crystal	symmetry	system	theory	remark	smallest-magnitude principal value of the ¹⁷O hyperfine tensor [MHz]	intermediate-magnitude principal value of the ¹⁷O hyperfine tensor [MHz]	largest-magnitude principal value of the ¹⁷O hyperfine tensor [MHz]	A_iso^core(¹⁷O) [MHz]
Si2N2O	Cmc21	vacancy-O pair (V(N)–O(N)), charge -1, spin 1/2, about C1 symmetry, nucleus: O with 2 Si at 1.63 to 1.65 Å, part of the defect, 2.59 Å from the atom with the most spin	HSE06	-	-26.4	-26.6	-31.7	0.71
monoclinic HfO2	-	Ru substituting for Hf, charge -1, spin 1/2, about C1 symmetry, nucleus: O with 3 Hf at 2.13 to 2.23 Å and 1 Ru at 2.23 Å, 2.23 Å from the atom with the most spin	HSE06	-	-3.86	-4.63	-10.5	0.62
HfZrO4	Pc	Ga on Hf's site, polar orthorhombic phase, Hf and Zr in alternate (001) planes, charge -2, spin 1/2, about C1 symmetry, nucleus: O with 2 Zr at 2.06 to 2.16 Å and 1 Hf at 2.09 Å, 2.67 Å from the atom with the most spin	HSE06	this charge is never the stable one	-32.8	-32.9	-43.4	2.07
α-quartz SiO2	P3221	interstitial Au atom, charge 0, spin 1/2, about C1 symmetry, nucleus: O with 2 Si at 1.62 to 1.63 Å, 3.07 Å from the atom with the most spin	HSE06	this charge is never the stable one	-11.9	-12.0	-15.9	0.69
InGaZnO4	P2/m	Ag substituting for Ga, Ga and Zn ordered in rows, charge +1, spin 1/2, about Cs symmetry, nucleus: O with 1 Ga at 1.86 Å, 1 Ag at 2.00 Å and 1 Zn at 2.02 Å, 3.48 Å from the atom with the most spin, mean of 2 alike	HSE06	-	6.51	8.66	-24.0	7.92
4H-SiC	-	O-B pair (O(i)–B(C)), 4H polytype, charge +2, spin 1/2, on the quasi-cubic site of C, about Cs symmetry, nucleus: O with 1 B at 1.32 Å and 2 Si at 1.80 to 1.83 Å, part of the defect, 1.32 Å from the atom with the most spin	HSE06	-	7.27	8.45	-60.0	19.1
bixbyite In2O3	Ia-3	Fe on In's site, charge 0, spin 5/2, on the In site with 6 O at a mean 2.19 Å, about C2 symmetry, nucleus: O with 1 Fe at 2.09 Å and 3 In at 2.16 to 2.24 Å, 2.09 Å from the atom with the most spin, mean of 2 alike	HSE06	-	-7.90	-8.26	-16.4	2.72
alpha-Al2O3	-	H-H pair (H(i)–H(i)), charge -1, spin 1/2, about C1 symmetry, nucleus: O with 4 Al at 1.88 to 1.98 Å and 1 H at 2.01 Å, 2.01 Å from the atom with the most spin	HSE06	this charge is never the stable one	-30.6	-30.7	-60.6	7.42
hexagonal La2O3	P-3m1	vacancy-vacancy pair (V(O)–V(O)), charge -3, spin 3/2, on the O site with 4 La at a mean 2.39 Å and the O site with 4 La at a mean 2.39 Å, about C2h symmetry, nucleus: O with 4 La at 2.35 to 2.45 Å, 4.59 Å from the atom with the most spin, mean of 2 alike	HSE06	the ground state is unsure	0.07	0.10	-2.44	0.66
beta-Ga2O3	C2/m	O-O pair (O(i)–O(i)), charge +1, spin 1/2, about C1 symmetry, nucleus: O with 1 O at 1.43 Å and 2 Ga at 1.89 to 1.94 Å, 2.46 Å from the atom with the most spin	HSE06	this charge is never the stable one	0.41	0.57	-8.35	2.16
cubic Y2O3	-	missing O atom, charge +1, spin 1/2, about C1 symmetry, nucleus: O with 4 Y at 2.24 to 2.34 Å, 2.31 Å from the atom with the most spin	HSE06	-	-5.48	-5.74	-11.0	1.01
rutile TiO2	-	vacancy-vacancy pair (V(Ti)–V(O)), charge -1, spin 1/2, about C1 symmetry, nucleus: O with 2 Ti at 1.75 to 1.86 Å, 2.77 Å from the atom with the most spin	HSE06	this charge is never the stable one	-0.83	-1.05	-11.8	3.37
HfSiO4	I41/amd	missing Hf atom, charge +2, spin 1, about C2 symmetry, nucleus: O with 1 Si at 1.60 Å and 2 Hf at 2.14 to 2.29 Å, 2.78 Å from the atom with the most spin, mean of 2 alike	HSE06	the state is in doubt	1.45	1.54	-5.19	1.73
wurtzite ZnO	P63mc	H-N pair (H(i)–N(O)), charge +1, spin 1/2, about Cs symmetry, nucleus: O with 4 Zn at 1.96 to 1.98 Å, 3.22 Å from the atom with the most spin, mean of 2 alike	HSE06	-	-0.57	-0.60	-11.8	3.06
baddeleyite (ZrO2)	-	H-H pair (H(i)–H(i)), charge -1, spin 1/2, about C1 symmetry, nucleus: O with 4 Zr at 2.15 to 2.28 Å, 2.16 Å from the atom with the most spin	HSE06	this charge is never the stable one	6.19	8.48	-11.6	3.05
MgO	Fm-3m	P substituting for O, charge +2, spin 1/2, about C2 symmetry, nucleus: O with 6 Mg at 1.94 to 2.14 Å, 3.15 Å from the atom with the most spin, mean of 2 alike	HSE06	this charge is never the stable one	1.45	1.58	1.71	-0.22
α-quartz GeO2	-	missing Ge atom, charge -1, spin 1/2, about C1 symmetry, nucleus: O with 1 Ge at 1.77 Å, with the most spin	HSE06	this charge is never the stable one	101	104	-313	118